Calculated properties

At the PBEsol level, Cs5KSb2 in P-6m2 shows a ΔHf of -0.4 eV atom⁻¹.
At the r2SCAN level, BaCa3S4 in P4/mmm shows an average electron effective mass of 0.45 m₀.
At the r2SCAN+rVV10 level, GeSb6S10 in R-3m (+3% biaxial strain in (0001), no Poisson relaxation) shows an average nearest-neighbour interatomic distance of 2.725 Å, a shortest Ge–X distance (X in the first shell) of 2.749 Å and a longest Ge bond length in the first coordination shell of 2.749 Å.
At the PBEsol+U level, a 2D sheet of NpI3 shows a magnetic moment of 1.0 μB/atom.
According to HSE06, MgCd2Zn3S6 in P3m1 (+2% biaxial strain in (11-20), no Poisson relaxation) has an average nearest-neighbour interatomic distance of 2.434 Å, a shortest S–X distance (X in the first shell) of 2.375 Å and a longest S bond length in the first coordination shell of 2.578 Å.
At the LDA level, Tl3MnCl5 in I4/mcm shows a magnetic moment of 0.6 μB/atom.
According to MS2, SbGa3P4 in P3m1 (remark: doubtful: it includes the strain energy of another functional's geometry) has a ΔHf of -0.1 eV atom⁻¹.
According to PBEsol, K2Cd2STeSe in Cm (+1.5% biaxial strain in the (001) plane, other dimensions held) has an average electron effective mass of 0.19 m₀.
According to PBEsol, Ti2Te3 in R-3 (under biaxial strain of +3% in the (10-10) plane) has a calculated band gap of 0.0 eV.
According to r2SCAN, BaTaIrO6 in P312 has a magnetic moment of 0.2 μB/atom.
At the PBEsol level, MnIrPt6 in I4/mmm (under biaxial strain of +2.4% in the (001) plane) shows a magnetic moment of 0.0 μB/atom.
According to HSE06, Ba2LaTaO6 in R-3 (remark: doubtful: the cell's symmetry or starting geometry may have kept it from a lower structure) has a calculated minimum direct band gap of 5.271 eV and a directionally averaged hole effective mass (harmonic mean) of 1.856 m₀.